## GaAs, Ga-site Ir, charge +1, spin 1/2, about C3v symmetry, nucleus: Ga with 4 As at 2.45 to 2.46 Å, 7.02 Å from the atom with the most spin, mean of 3 alike
r2SCAN on HSE06 geometries results
remark: sensitive to the k-mesh
Voronoi spin population of the atom: 0.004 electrons

## otherwise hydrogen-covered silicon (110) face, gain peak (mostly the Si-H stretch of SiH bonded to three Si) in the infrared difference spectrum (after less before, reacting groups only, field normal to the surface, 20 cm-1 line width) of the step GeCl4(g) → GeCl3* + Cl* (at two bonded surface atoms (bare Si and bare Si)), supercell cross-section 1.3 nm²
r2SCAN+rVV10 results
remark: the product may have lower forms
harmonic wavenumber: 2188 1/cm

## monoclinic HfO2(001) hydroxylated to 7.6 bridging OH/nm², reaction O-Zr(C5H5)(NMe2)2* + H2O → O-Zr(C5H5)(NMe2)(OH)* + HNMe2 (co-reactant's ligand exchange; following O-H* + ZrCp(NMe2)3 → O-Zr(C5H5)(NMe2)2* + HNMe2; the grafted Zr is bonded to two O and one OH of the surface), slab area 1.06 nm² per cell
r2SCAN+rVV10 results
Hirshfeld charge Q_Hirsh (reacting Zr, TS): 0.96 e
Hirshfeld charge Q_Hirsh (reacting N, TS): -0.24 e
Hirshfeld charge Q_Hirsh (reacting O, TS): -0.22 e
Hirshfeld charge Q_Hirsh (reacting H, TS): 0.11 e
post-reaction HOMO level of the slab relative to E_vac (any gaseous by-product removed): -5.86 eV

## RhSi in Pnma, Br at a vacancy trap on the Rh sublattice, Br with 6 Si and 1 Rh neighbors, including Rh vacancy formation, chemical potentials from gaseous Br2 for Br and the pure element for Rh
RPBE on rescaled r2SCAN geometries results
remark: not checked against measurements
dissolution energy neglecting zero-point vibrations: 5.09 eV
energy of dissolution (r2SCAN ZPVE included): 5.12 eV